DFT results

r2SCAN+rVV10 predicts that the reaction O-[C4H12NSi]* + MoF6 → O-MoF5* + [C4H12NSi]F at a full inhibitor layer of bis(dimethylamino)dimethylsilane (bound by SiMe2(NMe2)2 + H* → SiC4H12N* + C2H7N; 2.1 per nm²), less one molecule per cell, on a-SiO2 with an OH site density of 4.1 sites/nm² (1.45 nm² surface unit cell) (remark: its electronic state is in doubt; one patch of a glass that a learned potential made; the reference layer relaxed to a lower form; the slab has a lower form) has a r‡(Si–F) for the reacting atoms of 1.94 Å, a r‡(Mo–O) for the reacting atoms of 2.21 Å, a r‡(Si–O) for the reacting atoms of 1.93 Å and a r‡(Mo–F) for the reacting atoms of 2.01 Å.